| Formula | System | Theory | Remark | Vertical level above valence band of monoclinic HfO2 (charge 0 to +1) [eV] | Relaxation energy after the vertical transition (charge 0 to +1) [eV] | Mass-weighted displacement ΔQ between the charge states (+1/0) [amu^½ Å] |
|---|---|---|---|---|---|---|
| interstitial H near the monoclinic HfO2(001)/amorphous SiO2 interface | 1.5 Å deep in the amorphous SiO2 measured from interface #1, number of bonds: 1 to O for charge +1 e, 1 to Hf and 1 to Si for charge -1 e | HSE06 | one site in one model; a metastable level; the H stays a proton, with its electrons on the stack's own atoms; this method missed its lab check; includes rebonding | 4.01 | 1.25 | 8.9 |